Calculated properties

compound & space group & case & theory & work function φ [eV] \\
\hline
(110)-oriented tetragonal V₂NbTa₂C₅ surface & #139 & 6.5 Å slab & HSE06 & 3.6 \\